{"formula": "Al7BN8", "sg": "Cm", "case": "Sr(B) center, atomically ordered alloy", "xc": "DD-RSH-CAM", "shortest Sr–N bond length, q = +2 [Å]": 2.31, "strontium displacement from the lattice site in the +2 charge state [Å]": 0.13, "shortest Sr–N bond length, q = +1 [Å]": 2.33, "strontium displacement from the lattice site in the +1 charge state [Å]": 0.16, "shortest Sr–N bond length, q = 0 [Å]": 2.35, "strontium displacement from the lattice site in the 0 charge state [Å]": 0.10}